DFT results

Formula & Symmetry & Method & Result \\
\hline
monoclinic SrCuScSe$_3$ & P2$_1$/m & r²SCAN+SOC & SOC-induced valence-band spin splitting 0.00 meV; α (VB spin splitting) 0.00 eV Å; conduction-electron spin splitting 0.00 meV; conduction-band spin-splitting coefficient α 0.00 eV Å \\
RaCaSn & Pnma & r²SCAN+SOC & SOC-induced valence-band spin splitting 0.00 meV; α (VB spin splitting) 0.00 eV Å; conduction-electron spin splitting 0.00 meV; conduction-band spin-splitting coefficient α 0.00 eV Å \\
hexagonal Na$_3$Ca$_3$GaP$_4$ & P6$_3$mc & r²SCAN+SOC & SOC-induced valence-band spin splitting 0.00 meV; conduction-electron spin splitting 0.00 meV \\
RbLi2Ga2(BO3)3 & P2/c & r²SCAN+SOC & SOC-induced valence-band spin splitting 0.00 meV; α (VB spin splitting) 0.00 eV Å; conduction-electron spin splitting 0.00 meV; conduction-band spin-splitting coefficient α 0.00 eV Å \\
ABW-type CsAlSiO$_4$ & - & r²SCAN+SOC & SOC-induced valence-band spin splitting 0.00 meV; conduction-electron spin splitting 0.00 meV \\
orthorhombic SrTeSe$_3$ & Pnma & r²SCAN+SOC & SOC-induced valence-band spin splitting 0.00 meV; α (VB spin splitting) 0.00 eV Å; conduction-electron spin splitting 0.00 meV; conduction-band spin-splitting coefficient α 0.00 eV Å \\
SrCaCu2As2 & P-3m1 & r²SCAN+SOC & SOC-induced valence-band spin splitting 0.00 meV; α (VB spin splitting) 0.00 eV Å; conduction-electron spin splitting 0.00 meV; conduction-band spin-splitting coefficient α 0.00 eV Å \\
triclinic Rb$_2$IF$_5$ & P$\bar{1}$ & r²SCAN+SOC & SOC-induced valence-band spin splitting 0.00 meV; α (VB spin splitting) 0.00 eV Å; conduction-electron spin splitting 0.00 meV; conduction-band spin-splitting coefficient α 0.00 eV Å \\
trigonal ordered Sr$_{0.5}$Ca$_{0.5}$AgAs & P$\bar{3}$m1 & r²SCAN+SOC & SOC-induced valence-band spin splitting 0.00 meV; α (VB spin splitting) 0.00 eV Å; conduction-electron spin splitting 0.00 meV; conduction-band spin-splitting coefficient α 0.00 eV Å \\
trigonal CsMgScBr$_6$ & P312 & r²SCAN+SOC & SOC-induced valence-band spin splitting 0.00 meV; conduction-electron spin splitting 0.00 meV \\
triclinic C$_9$H$_6$Cl$_4$N$_4$O$_2$ & P$\bar{1}$ & r²SCAN+SOC & SOC-induced valence-band spin splitting 0.00 meV; α (VB spin splitting) 0.00 eV Å; conduction-electron spin splitting 0.00 meV; conduction-band spin-splitting coefficient α 0.00 eV Å \\
monoclinic InHS & C2/m & r²SCAN+SOC & SOC-induced valence-band spin splitting 0.00 meV; α (VB spin splitting) 0.00 eV Å; conduction-electron spin splitting 0.00 meV; conduction-band spin-splitting coefficient α 0.00 eV Å \\
monoclinic HfI$_2$Br$_2$ & P2/c & r²SCAN+SOC & SOC-induced valence-band spin splitting 0.00 meV; α (VB spin splitting) 0.00 eV Å; conduction-electron spin splitting 0.00 meV; conduction-band spin-splitting coefficient α 0.00 eV Å \\
Mg2NbNi3Sb3 & Cc & r²SCAN+SOC & SOC-induced valence-band spin splitting 0.00 meV; α (VB spin splitting) 0.15 eV Å; conduction-electron spin splitting 0.00 meV; conduction-band spin-splitting coefficient α 0.07 eV Å \\
monoclinic MgPtAu$_2$O$_4$ & P2/m & r²SCAN+SOC & SOC-induced valence-band spin splitting 0.00 meV; α (VB spin splitting) 0.00 eV Å; conduction-electron spin splitting 0.00 meV; conduction-band spin-splitting coefficient α 0.00 eV Å \\
monoclinic KNa$_2$Ag$_3$Cl$_6$ & C2/m & r²SCAN+SOC & SOC-induced valence-band spin splitting 0.00 meV; α (VB spin splitting) 0.00 eV Å; conduction-electron spin splitting 0.00 meV; conduction-band spin-splitting coefficient α 0.00 eV Å \\